{"compound": "Sc6Ge2SiTe3", "space_group": "C2/m", "method": "DFT-HSE06", "theoretical fundamental gap including spin–orbit effects [eV]": 0.00}
{"compound": "TiTa5Sn2", "space_group": "P-4m2", "method": "DFT-r2SCAN", "theoretical fundamental gap including spin–orbit effects [eV]": 0.00}